First-principles data

orthorhombic ScSbTe3 [Pnma, #62] by r2SCAN + SOC (remark: The undoped crystal's own electrons and holes change the coefficient by 10 μV/K or more up to 10¹⁸ per cm³ at 600 K and up to 10¹⁹ at 900 K, and the second set's often at heavier doping and lower temperature too. Those values hang on the gap, and on giving electrons and holes the same relaxation time. r2SCAN usually makes a gap too narrow. HSE06 gives these bands a gap of 0.95 eV) -> intrinsic Seebeck coefficient at room temperature -85 μV K⁻¹
hexagonal GeSb4Te7 [P-3m1] by r2SCAN + SOC (remark: The undoped crystal's own electrons and holes change the coefficient by 10 μV/K or more up to 10¹⁸ per cm³ at 300 K, up to 10¹⁹ at 600 K and up to 10²⁰ at 900 K, and the second set's often at heavier doping and lower temperature too. Those values hang on the gap, and on giving electrons and holes the same relaxation time. r2SCAN usually makes a gap too narrow. HSE06 gives these bands a gap of 0.10 eV) -> intrinsic Seebeck coefficient at room temperature 22 μV K⁻¹, intrinsic Seebeck coefficient at 600 K 64 μV K⁻¹
trigonal AuAsTeO6 [P-31c, #163] by r2SCAN + SOC (remark: The undoped crystal's own electrons and holes change the coefficient by 10 μV/K or more up to 10²¹ per cm³ at 300 K, up to 10²¹ at 600 K and up to 10²¹ at 900 K, and the second set's often at heavier doping and lower temperature too. Those values, of which some even have their sign reversed, hang on the overlap, and on giving electrons and holes the same relaxation time. r2SCAN can close a real gap) -> intrinsic S_aa(300 K) 6 μV K⁻¹, intrinsic S_aa(600 K) -3 μV K⁻¹, intrinsic S_aa(900 K) -15 μV K⁻¹, intrinsic Seebeck coefficient along the c axis at 900 K 25 μV K⁻¹
triclinic C14H16N2O8Zn [P-1, #2] by r2SCAN + SOC -> undoped thermopower at 900 K with ∇T along the direction of best electrical conduction 932 μV K⁻¹, intrinsic S at T = 900 K along the principal axis with the second-largest σ -1115 μV K⁻¹, S (undoped, third-best conducting axis, 900 K) 376 μV K⁻¹
tetragonal AgIn5Se4S4 [P-42m, #111] by HSE06 + SOC -> intrinsic S_aa(600 K) -538 μV K⁻¹, intrinsic Seebeck coefficient along the c axis at 600 K -1023 μV K⁻¹